Simulation summary

crystal  symmetry  case  method  remark  result  measured
Mg8SiGe3  Pm-3m  Sb at the Ge position, 1 of 6 replaced  hybrid DFT (HSE06)  -  computed largest eigenvalue gap in the neighborhood of the Fermi level 0.341 eV; computed HOMO-LUMO energy gap ΔEHL 0.000 eV  -
K3WO3F3  R3  N at the O position, 1 of 9 replaced  r²SCAN+D3(BJ)  -  computed largest eigenvalue gap in the neighborhood of the Fermi level 2.787 eV; computed HOMO-LUMO energy gap ΔEHL 1.125 eV  undoped K3WO3F3 (monoclinic, Cm): band gap = 4.3 eV (298 K)
Ba2LaTaO6  C2/m  S at the O position (4-fold site), 4.17% S-doped  hybrid DFT (HSE06)  -  computed largest eigenvalue gap in the neighborhood of the Fermi level 4.421 eV; computed HOMO-LUMO energy gap ΔEHL 4.421 eV  -
Mg16C16GeN31  R3m  -  HISS  -  computed largest eigenvalue gap in the neighborhood of the Fermi level 2.684 eV; computed HOMO-LUMO energy gap ΔEHL 0.000 eV; max. atomic spin moment ms 0.101 μB  -
TiTa3O6  R-3  Cl substituting for O (4-fold site), 1 in 24  hybrid DFT (HSE06)  doubtful: the step to a band edge, which was taken from another method's bands, may not hold here  computed largest eigenvalue gap in the neighborhood of the Fermi level 0.642 eV  -
Ni2Mn3O8  C2/m  Cu at the Ni position, 1 of 8 replaced  HISS  -  computed largest eigenvalue gap in the neighborhood of the Fermi level 3.809 eV; computed HOMO-LUMO energy gap ΔEHL 3.809 eV; M_tot per cell 21 μB; max. atomic spin moment ms 2.730 μB  -
zinc metasilicate ilmenite  -  -  HSE06+SOC  -  computed largest eigenvalue gap in the neighborhood of the Fermi level 5.931 eV; computed HOMO-LUMO energy gap ΔEHL 5.931 eV  -
SnSi3  P-4m2  neutral Si monovacancy (next to 2 Si and 2 Sn), 32-atom simulation cell  hybrid DFT (HSE06)  -  computed largest eigenvalue gap in the neighborhood of the Fermi level 0.395 eV; computed HOMO-LUMO energy gap ΔEHL 0.395 eV  -
calcium sulfate  I41/a  In at the Ca position, 1 of 8 replaced  B3LYP  doubtful: the run may have ended in a false, metastable or unconverged electronic or spin state  computed largest eigenvalue gap in the neighborhood of the Fermi level 3.967 eV; computed HOMO-LUMO energy gap ΔEHL 0.000 eV; M_tot per cell 0.500 μB; max. atomic spin moment ms 0.213 μB  -
tantalum pentoxide  Cmmm  -  HSE06@PBE  -  computed largest eigenvalue gap in the neighborhood of the Fermi level 3.977 eV; computed HOMO-LUMO energy gap ΔEHL 3.977 eV  Ta2O5 (phase not stated): band gap = 4.2 eV (300 K)
Zn2GeO4  R-3  -  DD-PBE0  -  computed largest eigenvalue gap in the neighborhood of the Fermi level 5.337 eV; computed HOMO-LUMO energy gap ΔEHL 5.337 eV  band gap = 4.68 eV
Mg3Al2GeO8  Cm  neutral O monovacancy (site 6 of 8), 28-atom simulation cell  RS-DDH  doubtful  computed largest eigenvalue gap in the neighborhood of the Fermi level 2.871 eV  -
glaserite-type Rb3NaRu2O8  -  neutral Ru monovacancy, 42-atom simulation cell  DFT (PBEsol)  -  computed largest eigenvalue gap in the neighborhood of the Fermi level 0.341 eV; computed HOMO-LUMO energy gap ΔEHL 0.341 eV  -
LN-type zinc metatitanate  -  Rh at the Zn position, 1 of 8 replaced  DFT (r2SCAN)  -  computed largest eigenvalue gap in the neighborhood of the Fermi level 1.698 eV; computed HOMO-LUMO energy gap ΔEHL 0.000 eV  undoped ZnTiO3 (R-3): band gap = 3.1 eV
Sr2SbSnP  P-1  -  hybrid DFT (HSE06)  -  computed largest eigenvalue gap in the neighborhood of the Fermi level 0.885 eV; computed HOMO-LUMO energy gap ΔEHL 0.885 eV  -
In6Al2P5As3  P1  Sn at the P position (site 3 of 5), 1 of 10 replaced  DFT (r2SCAN)  -  computed largest eigenvalue gap in the neighborhood of the Fermi level 0.544 eV; computed HOMO-LUMO energy gap ΔEHL 0.000 eV  -